With r2SCAN+rVV10, we obtain for the reaction PC4H11O3* → PC4H10O2* + HO* at a full inhibitor layer of butylphosphonic acid (bound by BuPO3H2 → PC4H10O3* + ½ H2; 5.4 per nm²) on bare W(110) (1.48 nm² cell) (remark: an unconfirmed saddle; other bonds change too) a P-O distance at the transition state (a bond that the reaction breaks) of 2.25 Å and a lower bound on the transition state's imaginary frequency of 51 cm-1.

Calculations on the reaction C4H10O3P* → C4H10O2P* + O* at a full inhibitor layer of butylphosphonic acid (bound by BuPO3H2 → PC4H10O3* + ½ H2; 5.9 per nm²) on bare Mo(110) (1.54 nm² cell) with r2SCAN+rVV10 (remark: a structure isn't fully relaxed; other bonds change too) yield a P-O distance at the transition state (a bond that the reaction breaks) of 2.20 Å, a lower bound on the transition state's imaginary frequency of 376 cm-1 and a zero-point correction to the activation barrier of -0.06 eV.